First-principles data

- rhombohedral PbBi2HfO6 [R3, #146]: r2SCAN cell volume per atom 15.7 Å³/atom